Simulation summary

* the reaction HCOOH* → CHOH* + O* on Mo(321) precovered with 5.4 I per nm², 1.11 nm² cell: rev-vdW-DF2 (remark: the layer rearranges into a higher form than its reference, and a lower one may exist) O-C separation at the saddle point for the dissociating bond 1.81 Å, imaginary frequency of the transition state (magnitude, rigid slab) 437 cm^-1, net Bader charge of the adsorbate at the transition state -1.19 e, ZPE(TS) − ZPE(reactant state) -0.03 eV